First-principles data

r²SCAN+rVV10 run on GaF3 in its bulk form [R-3c], etch reaction GaF3(s) + 3 HNMe2(g) → Ga(NMe2)3(g) + 3 HF(g) finished: ΔE_rxn per atom removed (overall reaction) = 4.43 eV
r²SCAN+rVV10 run on a free-standing (111) film of 5 cation layers cut from monoclinic (P21/c) ZrO2, with 1 × (O replaced by 2 F) on each face per 49 Å² cell (remark: not checked against measurements) finished: mean bond distance for surface fluorine with 1 nearest-neighbour cation = 1.93 angstrom, average Bader charge of surface F bonded to 1 cation = -0.71 e, average bond length of 2-fold coordinated surface F = 2.15 angstrom, mean net Bader charge of surface F coordinated to 2 metal atoms = -0.77 e, average bond length of 2-fold coordinated surface O = 2.00 angstrom, mean net Bader charge of surface O coordinated to 2 metal atoms = -1.24 e